Computed values

We ran DFT (r2SCAN) on an O atom (bonded to 2 In and 2 Ga; 3.09 Å from the defect) at interstitial H (charge +1; as a hydroxyl; nearest metals Zn at 2.3 Å, In at 2.6 Å, Ga at 2.6 Å, Zn at 2.7 Å and In at 3.0 Å) in non-crystalline InGaZnO$_{4}$ formed by cooling at 270 kelvin per picosecond (remark: not checked against measurements; a learned potential made the glass; without the cell's charged background, about 0.2 eV higher per unit of positive charge; with the core hole its sign may differ) and found that its initial-state O 1s binding energy relative to the average for oxygen in the defect-free film is 0.42 eV and its initial-state O 1s core-level shift (CLS) from the same atom's binding energy in the pristine structure is -0.14 eV.